SnGeSiO6 (space group P2) | SevenNet-l3i5 (machine-learned potential) (remark: without LO-TO splitting) | ω_max(Γ) 1060 cm-1